Computed values

## Al6CoLa (P4/mmm)
PET-OMAD-S (machine-learned potential) results
elastic constant C44: 54.66 GPa
Poisson's ratio (Hill average): 0.255
longitudinal speed of sound in a polycrystal: 6.018 km/s
transverse speed of sound in a polycrystal: 3.450 km/s
elastic Debye temperature: 433.9 K

## AlIr3Si2 (P4/mmm)
PET-OMAD-S (machine-learned potential) results
elastic constant C44: 71.25 GPa
Poisson's ratio (Hill average): 0.341
longitudinal speed of sound in a polycrystal: 5.088 km/s
transverse speed of sound in a polycrystal: 2.499 km/s
elastic Debye temperature: 353.0 K

## Ir2MoV (P4/mmm)
PET-OMat-S (machine-learned potential) results
elastic constant C44: 177.2 GPa
Poisson's ratio (Hill average): 0.276
longitudinal speed of sound in a polycrystal: 5.515 km/s
transverse speed of sound in a polycrystal: 3.066 km/s
elastic Debye temperature: 417.4 K

## AuMgPtSc (F-43m)
DFT (LDA) results
elastic constant C44: 62.44 GPa
Poisson's ratio (Hill average): 0.363
longitudinal speed of sound in a polycrystal: 4.076 km/s
transverse speed of sound in a polycrystal: 1.892 km/s
elastic Debye temperature: 248.0 K

## Ge2Nb2TaTi (P4mm)
SevenNet-0 (machine-learned potential) results
remark: doubtful: the cell is unstable against strain in DFT
elastic constant C44: 57.14 GPa
Poisson's ratio (Hill average): 0.394

## chalcopyrite CuGaSe2 (I-42d), at 0.5 GPa
PET-OMAD-S (machine-learned potential) results
elastic constant C44: 38.28 GPa
Poisson's ratio (Hill average): 0.326
longitudinal speed of sound in a polycrystal: 4.321 km/s
transverse speed of sound in a polycrystal: 2.194 km/s
elastic Debye temperature: 264.0 K
expt.: CuGaSe2 (chalcopyrite, I-42d) at ambient pressure: Debye temperature = 275 K

## AgAu2Si (R-3m)
MACE-MPA-0 (machine-learned potential) results
remark: doubtful: it relaxed to a cell whose proportions differ from the given one's by over 8%
elastic constant C44: 41.80 GPa
Poisson's ratio (Hill average): 0.401
longitudinal speed of sound in a polycrystal: 2.820 km/s
transverse speed of sound in a polycrystal: 1.146 km/s
elastic Debye temperature: 147.5 K

## NaIrS2 (R-3m)
PET-MAD-S 1.6+D3(BJ) (machine-learned potential) results
elastic constant C44: 38.25 GPa
Poisson's ratio (Hill average): 0.262
longitudinal speed of sound in a polycrystal: 4.419 km/s
transverse speed of sound in a polycrystal: 2.511 km/s
elastic Debye temperature: 321.6 K

## C3Ta2V4 (P3m1)
SevenNet-0 (machine-learned potential) results
elastic constant C44: 56.47 GPa
Poisson's ratio (Hill average): 0.329
longitudinal speed of sound in a polycrystal: 5.455 km/s
transverse speed of sound in a polycrystal: 2.755 km/s
elastic Debye temperature: 398.3 K

## Ir3MgNb2 (P4/mmm)
PET-OMat-S (machine-learned potential) results
elastic constant C44: 94.04 GPa
Poisson's ratio (Hill average): 0.318
longitudinal speed of sound in a polycrystal: 4.623 km/s
transverse speed of sound in a polycrystal: 2.390 km/s
elastic Debye temperature: 316.2 K

## BeZnGeTe4 (I-4)
PET-MAD-S 1.6 (machine-learned potential) results
elastic constant C44: 33.72 GPa
Poisson's ratio (Hill average): 0.222
longitudinal speed of sound in a polycrystal: 3.575 km/s
transverse speed of sound in a polycrystal: 2.138 km/s
elastic Debye temperature: 230.1 K

## AgAl3Si2Zr3 (P-62m)
PET-OMat-S (machine-learned potential) results
elastic constant C44: 65.91 GPa
Poisson's ratio (Hill average): 0.367
longitudinal speed of sound in a polycrystal: 5.520 km/s
transverse speed of sound in a polycrystal: 2.526 km/s
elastic Debye temperature: 326.4 K

## TiRu2Ni (P4/mmm)
MACE-MPA-0 (machine-learned potential) results
elastic constant C44: 126.3 GPa
Poisson's ratio (Hill average): 0.332
longitudinal speed of sound in a polycrystal: 5.594 km/s
transverse speed of sound in a polycrystal: 2.803 km/s
elastic Debye temperature: 394.1 K

## Li2CdI4 (I-42m)
PET-OMat-S (machine-learned potential) results
elastic constant C44: 6.86 GPa
Poisson's ratio (Hill average): 0.274
longitudinal speed of sound in a polycrystal: 1.918 km/s
transverse speed of sound in a polycrystal: 1.069 km/s
elastic Debye temperature: 104.5 K

## Al4As4CdS (R3m)
SevenNet-l3i5 (machine-learned potential) results
elastic constant C44: 23.73 GPa
Poisson's ratio (Hill average): 0.308
longitudinal speed of sound in a polycrystal: 5.075 km/s
transverse speed of sound in a polycrystal: 2.672 km/s
elastic Debye temperature: 308.4 K

## F6SnTi (Fm-3m)
DFT-PBEsol results
elastic constant C44: 4.88 GPa
Poisson's ratio (Hill average): 0.367

## Ti3W3Au2 (R32)
PET-MAD-S 1.6 (machine-learned potential) results
elastic constant C44: 101.4 GPa
Poisson's ratio (Hill average): 0.298
longitudinal speed of sound in a polycrystal: 4.760 km/s
transverse speed of sound in a polycrystal: 2.551 km/s
elastic Debye temperature: 335.9 K

## CaGaGeRh3 (P-6m2)
DFT-PBEsol results
elastic constant C44: 85.36 GPa
Drude plasma energy (mean over directions): 5.512 eV
Drude plasma energy (in the basal plane): 2.962 eV
Drude plasma energy (along c): 8.579 eV
resistivity times mean free path, ρλ (mean over directions): 11.56 10⁻¹⁶ Ω m²
resistivity times mean free path, ρλ (in the basal plane): 31.10 10⁻¹⁶ Ω m²

## Al5NiPt4 (P4/mmm)
PET-OMat-S (machine-learned potential) results
elastic constant C44: 78.31 GPa
Poisson's ratio (Hill average): 0.420

## AlW5 (P4/mmm)
PET-OMat-S (machine-learned potential) results
elastic constant C44: 103.2 GPa
Poisson's ratio (Hill average): 0.327
longitudinal speed of sound in a polycrystal: 4.821 km/s
transverse speed of sound in a polycrystal: 2.446 km/s
elastic Debye temperature: 324.7 K

## Ag2BaInMg (I-4m2)
PET-MAD-S 1.6 (machine-learned potential) results
elastic constant C44: 20.17 GPa
Poisson's ratio (Hill average): 0.369
longitudinal speed of sound in a polycrystal: 3.233 km/s
transverse speed of sound in a polycrystal: 1.474 km/s
elastic Debye temperature: 166.2 K

## HfMgPdPt (F-43m)
DFT-PBEsol results
elastic constant C44: 68.99 GPa
Drude plasma energy (mean over directions): 5.708 eV
resistivity times mean free path, ρλ (mean over directions): 9.696 10⁻¹⁶ Ω m²
Poisson's ratio (Hill average): 0.372
longitudinal speed of sound in a polycrystal: 4.152 km/s
transverse speed of sound in a polycrystal: 1.876 km/s

## AlAs6In6P (R3m)
PET-MAD-S 1.6 (machine-learned potential) results
elastic constant C44: 23.13 GPa
Poisson's ratio (Hill average): 0.302
Vickers hardness (empirical estimate): 4.056 GPa
longitudinal speed of sound in a polycrystal: 4.261 km/s
transverse speed of sound in a polycrystal: 2.268 km/s
elastic Debye temperature: 250.9 K

## AlB4N5 (I-4m2)
PET-OMAD-S (machine-learned potential) results
elastic constant C44: 233.2 GPa
Poisson's ratio (Hill average): 0.203
Vickers hardness (empirical estimate): 35.36 GPa
longitudinal speed of sound in a polycrystal: 13.42 km/s
transverse speed of sound in a polycrystal: 8.194 km/s
elastic Debye temperature: 1431 K